DFT results

Formula; System; Functional; Remark; Result
Si(111), with one Cl on each top Si atom; one impact of a neutral 50 eV Ar atom, incident along the normal, aimed at a point 0.1 Å from the highest Si atom, on a line that passes 0.10 Å from Cl 2.1 Å above the top and 0.10 Å from Si at the top, slab at 0 K, depths below the host's highest atom, negative above it; r2SCAN molecular dynamics; one trajectory, not a mean; "distance from the projectile to its nearest atom (at 47.3 fs) 3.45 Å; distance from the projectile to its nearest atom (at 72.2 fs) 3.36 Å; distance from the projectile to its nearest atom (at 98.8 fs) 3.34 Å; distance from the projectile to its nearest atom (at 123.9 fs) 3.45 Å; distance from the projectile to its nearest atom (at 150.9 fs) 3.69 Å; distance from the projectile to its nearest atom (at 177.9 fs) 4.06 Å"
β-Si3N4(0001) with 6.0 NH2 and 6.0 NH per nm², after 4.0 exchanges per nm² of NH2 for F; one impact of a neutral 50 eV Ar atom, incident along the normal, aimed at a point 0.1 Å from the highest Si atom, on a line that passes 0.54 Å from H 0.8 Å above the top and 0.95 Å from N at the top, slab at 0 K, depths below the host's highest atom, negative above it; r2SCAN molecular dynamics; one trajectory, not a mean; "distance from the projectile to its nearest atom (at 0.8 fs) 2.97 Å; distance from the projectile to its nearest atom (at 5 fs) 2.34 Å; distance from the projectile to its nearest atom (at 9.2 fs) 1.74 Å; distance from the projectile to its nearest atom (at 13.4 fs) 1.35 Å; distance from the projectile to its nearest atom (at 18 fs) 1.74 Å; distance from the projectile to its nearest atom (at 23.3 fs) 1.88 Å"
fluorinated monoclinic HfO2(-111), with 18.3 F per nm²; one impact of a neutral 25 eV Cl atom, incident along the normal, on a line that passes 1.14 Å from F 1.0 Å above the top and 1.30 Å from Hf 0.5 Å below the top, slab at 0 K, depths below the host's highest atom, negative above it; r2SCAN molecular dynamics; one trajectory, not a mean; "distance from the projectile to its nearest atom (at 35.4 fs) 1.89 Å; distance from the projectile to its nearest atom (at 41.6 fs) 1.96 Å; distance from the projectile to its nearest atom (at 74.3 fs) 2.31 Å; distance from the projectile to its nearest atom (at 106.4 fs) 2.46 Å; distance from the projectile to its nearest atom (at 152.2 fs) 3.12 Å; distance from the projectile to its nearest atom (at 211.3 fs) 3.04 Å"
initially bare TiN(100), after adding 8.4 O per nm²; one impact of a neutral 25 eV Ar atom, normal incidence, impact parameters 1.91 Å to O (0.2 Å above the surface) and 0.89 Å to N (2.0 Å below), slab at 0 K, depth measured from the topmost host atom, positive inward; r2SCAN molecular dynamics; one trajectory, not a mean; "distance from the projectile to its nearest atom (at 1.2 fs) 3.32 Å; distance from the projectile to its nearest atom (at 7.1 fs) 2.82 Å; distance from the projectile to its nearest atom (at 13 fs) 2.40 Å; distance from the projectile to its nearest atom (at 19 fs) 2.14 Å; distance from the projectile to its nearest atom (at 25 fs) 2.15 Å; distance from the projectile to its nearest atom (at 31.2 fs) 2.04 Å"
α-cristobalite SiO2(101) bearing 2.4 trimethylsiloxy groups and 2.4 OH per nm²; one impact of a neutral 50 eV Ar atom, incident along the normal, on a line that passes 1.79 Å from H 0.4 Å above the top and 1.19 Å from H 0.1 Å below the top, slab at 0 K, depths below the host's highest atom, negative above it; r2SCAN molecular dynamics; one trajectory, not a mean; distance from the projectile to its nearest atom (at 423 fs) 2.96 Å